First-principles data

We ran r2SCAN on YCrWO6 (space group Pna2_1) and found that its formation energy is -2.9 eV/atom.

We ran r2SCAN on Ca2SnO4 (space group Pbam) and found that its formation energy is -2.7 eV/atom.

We ran r2SCAN+U on CrVO3 (space group R3c) and found that its formation energy is -2.4 eV/atom.

We ran r2SCAN+rVV10 on Ca3BN3 (space group P4/mmm) and found that its formation energy is -1.3 eV/atom.

We ran r2SCAN+U on FeV2O6 (space group C2/c) and found that its formation energy is -2.2 eV/atom. Experimentally, FeV2O6 (phase not stated) has a formation enthalpy of -1899 kJ/mol (298 K).

When Fe15O16 (space group P1) is calculated with HSE06, the formation energy is -1.5 eV/atom.

When Ti5Te4 (space group I4/m) is calculated with vdW-DF-cx, the formation energy is -0.7 eV/atom.

When Co5Si3 (space group P6_3/mcm) is calculated with r2SCAN, the formation energy is -0.3 eV/atom.

We ran HSE06 on MgFeTi4O10 (space group Amm2) and found that its formation energy is -3.0 eV/atom.

When Sc2Zr (space group C2/m) is calculated with r2SCAN, the formation energy is 0.0 eV/atom.

When β-strontium cyanamide (space group R-3m) is calculated with r2SCAN, the formation energy is -1.0 eV/atom. In the lab, SrCN2 (phase not stated) shows a formation enthalpy of -72.5 kcal/mol, or -0.786 eV/atom (298 K).

We ran r2SCAN on FePd10B3 (space group Fm-3m) and found that its formation energy is -0.2 eV/atom.